reaction AlH(CH3)2* → AlH(CH3)* + CH3* on the Al/Ni termination of NiAl(110) precovered by Cp at 3.7 per nm², 1.64 nm² cell by RPBE//rev-vdW-DF2 (remark: the layer rearranges into a higher form than its reference, and a lower one may exist; the barrier may be far too high, as the path may not begin at the reactant's lowest pose) -> intrinsic activation energy of the surface step, from the adsorbed reactant 1.03 eV